Sr2PdAlGa2 in P-6m2 | PBEsol | near-Fermi-level density of states (DOS, window half-width ≈ 0.4 eV): 0.601 states/eV per atom | maximum zone-centre phonon frequency ω<sub>max</sub> of the modelled cell: 310.2 cm^-1 | ΔH<sub>mix</sub> relative to Sr<sub>2</sub>PdGa<sub>3</sub> (P-6m2) and Sr<sub>2</sub>PdAl<sub>3</sub> (P-6m2): 0.063 meV/atom